We ran unimolecular rate theory on ωB97M-V//PBE0-D3(BJ) on gaseous TaCl5 (N2 bath gas at 100 Pa, reactant at 10 Pa) (remark: this method missed its lab check on main-group rates) and found that its log10 of the upper limit to the total single-step unimolecular decomposition rate in s⁻¹ at 100 °C is -30.1, its log10 of the upper limit to the total single-step unimolecular decomposition rate in s⁻¹ at 200 °C is -20.1, its log10 of the upper limit to the total single-step unimolecular decomposition rate in s⁻¹ at 300 °C is -13.6, its log10 of the upper limit to the total single-step unimolecular decomposition rate in s⁻¹ at 400 °C is -9.1 and its temperature for an upper-limit total one-step unimolecular decomposition rate of 0.01 s⁻¹ is 690 °C.